Calculated properties

At the DFT (LDA) level, AgRh3Cu6 (Pm) (remark: doubtful: it includes the strain energy of another functional's geometry) shows an energy of mixing from Rh2Cu3 and Ag2Cu3 in the R-3m structure of 56.72 meV/atom.